First-principles data

| Crystal | Space group | System | Method | Remark | Result |
|---|---|---|---|---|---|
| polar orthorhombic (Pca21) Hf0.5Zr0.5O2 with Ba on 3.12% of the cation sites and compensating vacancies on 1.56% of the O sites | - | (111) film, +3% biaxial strain, Zr16Hf15BaO63 SQS cell, homogeneous polarization switching via Pbcm with O crossing the cation planes | r2SCAN+rVV10 | not checked against measurements | transition-state energy for polarization switching, relative to the initial polar state 161.3 meV per formula unit; total energy change on polarization reversal with the dopant configuration frozen 2.0 meV per formula unit; ½ΔP on switching, c-axis component 72.2 μC cm⁻²; spontaneous polarisation normal to the film surface, P_s,⊥ 40.6 μC cm⁻² |
| zinc blende AlN with Ga on 4.17% of the cation sites and Lu on 4.17% of the cation sites | - | stress-free, one quasi-random Al44Ga2Lu2N48 cell | r2SCAN | not checked against measurements | a 4.407 Å |
| a-InZnO (In:Zn = 5:1) | - | O atom (bonded to 3 In; 3.24 Å from the defect) at interstitial H (charge -1; as a hydroxyl; nearest metals Zn at 2.4 Å, Zn at 2.4 Å, Zn at 2.5 Å, In at 2.5 Å and In at 3.1 Å) | HSE06 on r2SCAN geometries | such values missed their lab check; a learned potential made the glass; metals trap two of the electrons, and in HSE06 such forms are almost never as stable as charge +1; includes a lasting rearrangement of the glass; the sign means little, as η is near 1 | electric quadrupole coupling constant C_Q of the O-17 nucleus 4.20 MHz |
| fluorinated m-HfO2(-111) slab with F coverage of 18.3 nm⁻² | - | recoil ejection of F from the surface, kicked atom F, the highest in the slab, with 1 F-Hf bond to the surface, launched at 25° to the outward surface normal, azimuth random among open directions, cell area 1.31 nm², 0 K | HSE06 on r2SCAN geometries | not checked against measurements | rigid dissociation energy for loss of neutral F (no atoms relaxed) 6.90 eV |
| gaseous Co(CO)2(NO)(PH3) | - | name: dicarbonyl(nitrosyl)(phosphine)cobalt | ωB97M-V//ωB97X-D3(BJ) | not checked against measurements; unsure, as CCSD(T) disagrees; spin-contaminated | adiabatic ionization energy (AIE) 7.04 eV |
| Si3Ti5 | P63/mcm, #193 | La dissolved, chemical potentials bounded by the elemental phases or spontaneous vacancy formation, competing compounds not considered | PBEsol on r2SCAN geometries | the same calculation in r2SCAN missed its lab check; this route is in doubt | Q (V_Ti mechanism, equilibrium, Ti-rich, from the most stable site) 5.44 eV; activation energy for Ti-vacancy-mediated diffusion at equilibrium under Si-rich conditions, referenced to the most stable site 4.10 eV |
| TiAlN2 | I41/amd | B trapped at a vacancy of N, B next to 3 Ti and 3 Al, including the vacancy's formation, B taken from α-rhombohedral B, removed N referred to the pure element | PBEsol on rescaled r2SCAN geometries | not checked against measurements | solution energy E_sol excluding zero-point energy 3.91 eV |
| amorphous InGaZnO4 | - | one Kr atom, at one cell's bottleneck, centred 1.64 Å from the nearest atom of the undisturbed glass, closest contact Kr to Zn 2.60 Å | r2SCAN+rVV10 | a learned potential made the glass; bonds of the glass change; the gas only turns or shifts at the saddle; one of the path's saddles is unconfirmed, so the barrier may be too low; a lower path may be missing | hop distance over the barrier 0.7 Å; maximum net host-atom displacement Δr_max for the jump 1.8 Å; hopping barrier for that one jump from its shallower minimum, using coarser settings 0.51 eV; single-jump E_a from the more stable side (coarser settings) 1.31 eV |
| Al_4 on clean TiC(100) | - | lowest-energy structure found, unreacted with the surface | RPBE | the same calculation in r2SCAN+rVV10 missed its lab check | cluster binding energy per atom vs. separated adatoms on the surface (positive = bound) 0.78 eV; detachment energy of one atom to an isolated adatom 1.87 eV; per-atom energy with the bulk metal as zero 0.12 eV; average energy per atom needed to remove all atoms of the cluster from the surface to vacuum as free atoms 3.04 eV; fragmentation energy into adsorbed clusters of 2 and 2 atoms 2.40 eV |
| the reaction Al(CH3)3* → Al(CH3)2* + CH3* on Mo(321) precovered with 3.6 N(CH3)2 per nm² | - | 1.11 nm² cell | rev-vdW-DF2 | this method missed its lab check on clean surfaces' barriers; the layer rearranges into a higher form than its reference, and a lower one may exist | E_a,app (from the gas-phase reactant) -0.58 eV |
| aqueous cleavage of the Ge-Ge bond of Ge(OH)2-Ge on an edge of a ten-atom cage cut from germanium and capped with H, as on a (100) face (a cluster model of germanium) by water | - | 3 additional explicit water molecules, pure water, direct pathway without an adduct | r2SCAN-D4/SMD//B3LYP-D4 | this method missed its lab check; no saddle was found, so a constrained structure stands in for it | Gibbs free energy of the first transition state (Ge-O bond formation and Ge-Ge bond cleavage) relative to the separated reactants at 25 °C 120.9 kJ mol⁻¹ |
| product complex of the gas-phase ligand exchange TiH(N(CH3)2)2Cl + SiH4 → TiH2(N(CH3)2)2 + SiH3Cl | - | singlet spin state | r2SCAN-D4//ωB97X-D3(BJ) | not checked against measurements | H_rel (298 K, separated reactants as zero) 79.5 kJ mol⁻¹ |
| theta-Al2O3 | - | vacancy–Hf complex (V_Al–Hf_Al), lowest formation energy configuration for each q | HSE06 | the spin is unsure; not checked against measurements | V_rel (q = 0) 6.8 Å^3 |
| bare InP(110) | - | etch step *PH2 + *PH → *P + PH3(g) (PH3 forming from PH2 and a neighbouring PH; once the site has reacted with 3 HF), 1.47 nm² cell | r2SCAN+rVV10 | not checked against measurements; the initial surface may have a lower form; the reference surface relaxed to a lower form | ΔE to the separated products 2.02 eV; reaction energy to the adsorbed products, before desorption 0.93 eV |
| missing aluminum atom near the interface of Al0.5Ga0.5N coherently grown on GaN(0001) | - | 4.1 Å into Al0.5Ga0.5N from interface 1, Ga-face (0001) GaN against Al0.5Ga0.5N, site bonded to 4 N | HSE06 | one site in one model; this method missed its lab check | position of the vertical 0 → -1 level above the top of the valence band of GaN 2.04 eV; reorganisation energy released in charge state -1 after vertical charge transition from 0 0.65 eV; position of the vertical -1 → 0 level above the top of the valence band of GaN 0.85 eV; reorganisation energy released in charge state 0 after vertical charge transition from -1 0.54 eV; total mass-weighted displacement, 0/-1 1.9 amu^½ Å |
| wet chemical oxidation of the Ga-P bond in GaP (cluster model Ga(OH)2(H2O)-PH2) by aqueous H2O2 | - | extra explicit H2O: 6, etchant: 1 mol/L, reaction type: multistep oxidation | ωB97M-V/C-PCM//B3LYP-D4 | this method missed its lab check; probably too high, as this functional overestimates saddles with a long O-O bond; includes the metal's uptake of water; the metal may hold too few waters | free energy of transition state 3 relative to the isolated reactants, P-O bond forming while the Ga-P and O-O bonds break with H transfer, 25 °C 79.2 kJ mol⁻¹ |
| β-Si3N4(0001) termination carrying 6.0 NH2 + 6.0 NH per nm² | - | N atom (in C9H24N3Zr; bonded to 2 C and Zr; one of 3 alike) of the adsorbed product of the step N-H* + Zr(NEtMe)4 → N-Zr(NEtMe)3* + HNEtMe, adsorbate coverage of 0.67 per nm² | PBEsol ΔSCF on r2SCAN+rVV10 geometries | its lab check passed, but had no case like this; the product may have lower forms | N 1s binding energy (referenced to the vacuum level of the adsorbate-free surface, calibrated to one measured line) 401.38 eV; nitrogen 1s core-electron binding energy shift (ΔCEBE) from the same level in the substrate 0.83 eV |
| cassiterite (O2Sn) | - | Sb–N complex (Sb_Sn–N_O), charge state 0, Cs symmetry | RPBE at r2SCAN's lattice | - | N-Sb bond distance at the defect site 1.972 Å |
| the reaction Ru(cymene)(chd)* → Ru(cyclo[C(C(CH3)2)CHCHC(CH3)CHCH])(chd)* + H* on Ru(0001) precovered with 7.5 O per nm² | - | 1.59 nm² cell, chd: 1,3-cyclohexadiene, cymene: p-cymene | harmonic transition-state theory on optB88-vdW//rev-vdW-DF2 | the same calculation in rev-vdW-DF2 missed its lab check on clean surfaces' barriers; any barrier to entering the layer is left out; may be too fast, as any rise to the separated fragments isn't counted | log10 γ (reaction probability per gas-phase collision with the surface, no blocking by the layer, 300 °C) 0.0 |
| zinc-blende GaP | F-43m, #216 | Ga-site Ru, charge -1, spin 1, about C3v symmetry, nucleus: Ru with 4 P at 2.27 to 2.32 Å, part of the defect and with the most spin | DD-PBE0 on HSE06 geometries | not checked against measurements; the ground state is unsure | ¹⁰¹Ru nuclear quadrupole coupling constant e²qQ/h 179 MHz |
| w-AlN | - | Zr–Mg complex (Zr_Al–Mg_Al), charge -1, spin 1/2, about Cs symmetry, nucleus: Al with 4 N at 1.86 to 1.91 Å, 3.3 Å from the atom with the most spin, mean of 2 alike | r2SCAN on HSE06 geometries | the isotropic part lacks core polarization | isotropic component of the aluminum-27 hyperfine interaction 12.3 MHz; b(²⁷Al) = (A_∥ − A_iso)/2 1.27 MHz |
| uncoated hexagonal La2O3 (0001) | - | ordered monolayer of the amine C6H7N (R-NH2 → RNH2*, R = phenyl), 3.74 molecules/nm², 2 per cell | optB88-vdW on rev-vdW-DF2 geometries | not checked against measurements | monolayer formation energy per molecule from the uncoated substrate and the vapor (negative values favorable) -1.19 eV |
| Al7BN8 | Cm, #8 | Al-site Fe, atomically ordered alloy, substitution at the 4b Wyckoff site, 4 neighbouring N atoms, average site–N distance 1.90 Å | r2SCAN with HSE06 band edges | less sure for a partly filled d or f shell; the host's gap may be too narrow; this method missed its lab check | trap level E_t − E_v (0/1-) 3.25 eV; trap depth E_c − E_t (0/1-) 1.83 eV |
| Zn2SnO4 (P4122) with Ti on 6.25% of the Sn sites (7.7×10²⁰ cm⁻³) | - | periodic array of neutral dopants, at the undoped r2SCAN lattice, no spin-orbit coupling | LAK on r2SCAN geometries | the same calculation in HSE06 missed its lab check | computed change in the gap between the host-like VBM and CBM on doping 0.079 eV |
| m-O2Zr | - | O-site Se, oxygen site having 3 zirconium neighbours, mean distance 2.09 Å, excess of spin-up over spin-down worth 0 μB at charge +4 and 1 μB at charge +3, charge +4 relaxed to a metastable form | HISS + one-dimensional multiphonon theory with HSE06 coupling | it has rearranged away from the named sites; one charge is never the lowest (negative U); the carrier moves to other atoms on the way, and a lower barrier may exist; other routes probably dominate; depends on where the coupling is taken; such values missed their lab check badly, and real capture can be far faster | electron trapping cross-section at 300 K, direct multiphonon mechanism, trap charge +4 before capture 1.2e-20 cm² |
| V_O containing one H in amorphous In_3Al_1Zn_2O_x | - | defect charge state 0, H forming bonds of 1.71 Å with Zn and of 1.95 and 1.96 Å with Al, minimum H–O separation 2.61 Å | r2SCAN | a learned potential made the glass | H Bader charge -1.00 e |
| a regular As-As bond with added O near the interface of Al2O3 on As-terminated In0.5Ga0.5As(001) | - | 1.2 Å into the In0.5Ga0.5As from interface 1, the upper As-terminated (001) face of In0.5Ga0.5As against Al2O3 | HSE06 | one site in one model; the passivant doesn't stay bonded at the defect; the defect moves or rebonds away from this site | spin-only total magnetic moment of the supercell, charge state -2 0.00 Bohr magnetons; minimum bond length at the O atom (O–Al bond), charge state -2 1.721 Å; atomic charge of O in the intrinsic atomic orbital basis, charge state -2 -0.94 e |
| MgSe8Zn7 | F-43m, #216 | Mg-site Sr, alloy with ordered site occupancies, growth conditions best suited to forming the defect, μ_Sr − μ_Sr(elemental) = -4.68 eV, μ_Mg − μ_Mg(elemental) = -2.91 eV | r2SCAN with HSE06 band edges | not converged with the cell's size; not checked against measurements | E_f(q = +2, E_F = E_VBM) 2.06 eV; E_f(q = 0, E_F = E_VBM) 1.87 eV; energy of defect formation with the Fermi level at the gap centre 1.87 eV |
| Sc/1H-WSe2 free-standing monolayer with two adjacent top-face Se monovacancies (one Sc atom) | - | - | rev-vdW-DF2 on r2SCAN+rVV10 geometries | not checked against measurements | out-of-plane diffusion barrier across the sheet from the top side, from the landing site 3.27 eV; energy barrier for penetration through the sheet from below, measured from the landing site 0.83 eV |
| gaseous AsCl2(NiPr2)⁻ | - | doublet, anion of: dichloro(diisopropylamino)arsine | ωB97X-D3(BJ) | - | As Hirshfeld charge 0.21 e; Hirshfeld (stockholder) charge of each Cl atom -0.46 e; ligand charge (Hirshfeld), diisopropylamido -0.28 e; Hirshfeld atomic spin population of arsenic 0.75; Hirshfeld spin population on each Cl atom 0.07; Hirshfeld ligand spin population, NiPr2 0.11 |
| clean CoSi2(111) surface with Si–Co–Si trilayer termination | - | surface Co atom (bonded to 7 Si, and to Cl of the adsorbate; 0.5 Å below the adsorbate-free surface's top heavy atom) beside reacted GaCl3 (split into Cl2Ga (on Co and Si) and Cl (on Co and Si)), adsorbate coverage of 0.91 per nm² | r2SCAN on r2SCAN+rVV10 geometries | other products may be lower | Bader atomic charge q(Co) in the electronic ground state -0.78 e; Bader charge of Co with the core hole (hole charge included) -0.55 e |
| β-ZrF4(100) | - | ligand transfer F* + AlCl(CH3)2 → CH3* + AlFCl(CH3), which hands CH3 to a top Zr atom (originally bonded to 6 F; already with 1 CH3 in place of as many F), 1.54 nm² cell | rev-vdW-DF2//r2SCAN+rVV10 | r2SCAN+rVV10 missed its lab check on barriers; a barrierless path may exist; a higher saddle may lie on the way; a lower path may exist; the barrier may be largely the molecule's release from another site | activation energy from the adsorbed state 1.12 eV; transition-state energy vs. reactants at infinite separation -0.27 eV; reverse barrier from the adsorbed products 0.17 eV |